First-principles data

[revPBE] TaNbW₂S₈ in #1 (remark: doubtful): density of electronic states g(E) within roughly 0.4 eV on either side of the Fermi level = 0.407 states/eV per atom
[vdW-DF-cx] Li₄SrN₂ in #141, (110)-oriented surface, 6.7 Å thin film: vacuum work function = 3.2 eV